Simulation summary

Crystal  Symmetry  Case  Method  Remark  Result
free-standing (100) slab of tetragonal (P42/nmc) HfO2 with 8 cation layers  -  indices for (a, b, c) = (3.6, 3.6, 5.2) Å, substitutional NH on O sites, 3 per 37 Å² on each side  one-shot HSE06 on r2SCAN+rVV10 orbitals and geometries  not checked against measurements  relative energy of the parent bulk polymorph, referenced to bulk monoclinic P21/c 155.5 meV per cation
amorphous HfF4  -  reaction Hf(acac)3* + F* + Hacac(g) → Hf(acac)4* + HF(g) at a top Hf atom (originally bonded to 6 F), A = 1.39 nm² per surface cell  rev-vdW-DF2//r2SCAN+rVV10  not checked against measurements; a state may be metastable; crowded by its periodic images; includes a rearrangement of the surface; one site of one small amorphous model  ligand-uptake reaction energy 0.64 eV
diamond cubic elemental silicon  -  C_Si–Cu_i, N↑ − N↓ equivalent to 0 μB at q = +1 and 1 μB at q = 0  hybrid DFT (HSE06)  one charge is never the lowest (negative U); the pair isn't bound at some charges; such values missed their lab check  emission linewidth at 0 K for electron capture by the +1 charge state 0.06 eV; PL FWHM (0 K, hole capture, initial charge 0) 0.07 eV
methylated amorphous SiO2 as a model for SiOCH, with 2.8 Si–CH3 nm⁻² and 1.4 OH nm⁻²  -  reaction O-H* + MoOF4 → O-MoF4(OH)*, slab cell with a surface area of 1.45 nm²  HSE06-D3(BJ)//r2SCAN+rVV10  not checked against measurements; one patch of a glass that a learned potential made; the slab may have a lower form  ΔE, separated reactants → adsorbed products -0.24 eV
Ta(NH2)Cl3/ε-TaN(10-11) (N-terminated surface)  -  -  r2SCAN+rVV10//rev-vdW-DF2  the same calculation in rev-vdW-DF2 missed its lab check; some starts fell apart, so it may be short-lived  formation energy w.r.t. Ta(s) + HCl(g) + NH3(g) + H2(g) -7.63 eV
the reaction Ti(CH2)Cl3* → TiCl3* + CH2* on Si-terminated C49-TiSi2(021) (axes a < c < b)  -  -  harmonic transition-state theory on r2SCAN+rVV10//rev-vdW-DF2  the same calculation in rev-vdW-DF2 missed its lab check on barriers  log₁₀ of the forward rate constant k_f (s⁻¹) at 200 °C 8.2; log₁₀ of the forward rate constant k_f (s⁻¹) at 300 °C 9.0; log₁₀ of the forward rate constant k_f (s⁻¹) at 400 °C 9.5
the aqueous cleavage of the Si-N bond of Si(NHSiH3)3-NH2 (a cluster model of silicon nitride) by water (helped by NH3)  -  3 further explicit waters, etchant at 1 mol/L, associative path  PBE0-D3(BJ)/SMD//B3LYP-D4  this method missed its lab check; in ωB97M-V/SMD it lies below a neighboring minimum, so is no barrier from that side  ΔG(TS3, Si–N cleavage) vs. separated reactants at 25 °C 11.4 kJ mol⁻¹
clean AlAs(110)  -  band of the C-C stretch of CH3 bonded to C (mixed with the rock of CH3 bonded to C; one mode per cell) at the reacting site after the step AsH2C(CH3)3(g) → AsHC(CH3)3* + H* (at two bonded surface atoms (bare Al and bare As)), A_cell = 1.4 nm²  r2SCAN+rVV10  not checked against measurements; the product may have lower forms  per-cell infrared absorption intensity for light polarized normal to the surface 0.3 km/mol
H-free amorphous silicon oxycarbide with 9 at.% C (Si42C10O64 model)  -  reaction Si-C + H2O → Si-OH + H-C of one molecule with one Si-C bond, attack at Si with 3 O and 1 C nearest neighbors, breaking a typical 1.89 Å bond to C, which has 4 Si neighbors and bond angles of 107°, 114° and 117° with that bond  r2SCAN+rVV10  this method missed its lab check on reaction energies; the glass is a bond-switching model  ΔE_r with respect to the isolated gas molecule and the empty glass host (exothermic if < 0) 0.72 eV
MoO2Cl2(ads) on Mo(111)  -  -  rev-vdW-DF2  this method missed its lab check on binding energies; some starts fell apart, so it may be short-lived  harmonic Gibbs free energy of adsorption at 10 Pa and 200 °C -4.71 eV; harmonic Gibbs free energy of adsorption at 10 Pa and 300 °C -4.41 eV; harmonic Gibbs free energy of adsorption at 10 Pa and 400 °C -4.12 eV
iridium  Fm-3m, cubic  F_i center  r2SCAN + defect scattering theory  -  residual resistivity increase per at.% of defects, dilute limit 5.27 μΩ cm per at.%
a-Al2O3 with an OH site density of 7.2 sites/nm²  -  reaction SiMe2(nOct)(NMe2) → SiMe2(nOct)* + NMe2* (SiMe2(nOct)(NMe2) = (dimethylamino)dimethyl(octyl)silane), slab cell with a surface area of 2.22 nm²  rev-vdW-DF2//r2SCAN+rVV10  not checked against measurements; one patch of a glass that a learned potential made; other bonds change too; the slab has a lower form  ΔE, separated reactants → adsorbed products -0.67 eV
gaseous AlF3(NCMe)  -  name: (acetonitrile)trifluoroaluminium  binary-encounter-Bethe (BEB) theory on Hartree-Fock orbitals with an ωB97M-V threshold  not checked against measurements; its ionization threshold is unsure  total ionization cross section at an incident electron energy of 200 eV 9.13 Å²; total ionization cross section at an incident electron energy of 500 eV 5.82 Å²; total ionization cross section at an incident electron energy of 1000 eV 3.65 Å²
Si dangling bond backed by two C and one N near the nitrided SiO2/4H-SiC(11-20) interface  -  0.6 Å into the 4H-SiC from interface 2, total charge 0, reaction: Si-H → bare Si + H in a nearby bond  r2SCAN + harmonic transition-state theory  one path at one site in one model; the bonds that change differ from those named; only H's modes are counted; no tunnelling; the same calculation in HSE06 missed its lab check  forward-rate isotope ratio, H over D, at T = 125 °C 1.9; forward-rate isotope ratio, H over D, at T = 400 °C 1.6; reverse H/D kinetic isotope effect at 125 °C 2.3; reverse H/D kinetic isotope effect at 400 °C 1.8
RuAl(100) surface reaction AlH2(N(CH3)3) → AlH2 + N(CH3)3 (Al termination, all species adsorbed)  -  -  RPBE//rev-vdW-DF2  the barrier may be too low, as DFT didn't follow the whole path  activation energy from the adsorbed reactant 0.65 eV
H-terminated 4H-SiC(000-1) with bilayer steps  -  reaction H* + H* → H2(g) (recombinative desorption) at two neighbouring atoms of a step's edge (Si-H and Si-H), lateral cell area of 2.62 nm²  HSE06-D3(BJ)//r2SCAN+rVV10  not checked against measurements  ΔE(ads. products), pre-desorption reaction energy 3.25 eV